DFT results

Cs2Ag3Br5 [C2/m] was studied in r2SCAN+rVV10, where its EFG V_zz (Cs) equals 3.51 ×10²¹ V/m², its η of the EFG at Cs equals 0.98, its size of the Cs NMR quadrupolar coupling C_Q equals 0.291 MHz and its highest nuclear quadrupole resonance frequency of cesium equals 0.056 MHz. Within r²SCAN, Mn6AlGe [P4/mmm] is found to have a ρλ product along the least favorable axis of 63.4 ×10⁻¹⁶ Ω m² and a spin polarisation of the current of 2 %. Within r²SCAN, SrAg2Sn2 [I4/mmm] is found to have a DOS at the Fermi level (SOC included) of 0.40 per eV per atom. Within r²SCAN, BaOs2P2 [I4/mmm] is found to have a compression modulus of 105 GPa.